DFT (r2SCAN) predicts that an O atom (bonded to 1 Ga and 2 Zn; 3.48 Å from the defect) at an O vacancy (charge +2; the missing O was bonded to 1 In and 3 Zn; nearest metals In at 2.2 Å, Zn at 2.3 Å, Zn at 2.4 Å, Zn at 2.5 Å and Ga at 3.6 Å) in low-density amorphous InGaZnO$_{4}$ (5.24 g/cm³) (remark: not checked against measurements; a learned potential made the glass; includes a lasting rearrangement of the glass; without the cell's charged background, about 0.2 eV higher per unit of positive charge; with the core hole its sign may differ) has an initial-state contribution to the O 1s binding energy shift from the average over O atoms in the defect-free film of -0.12 eV and an initial-state ΔBE(O 1s) vs. the same atom without the defect of -0.17 eV.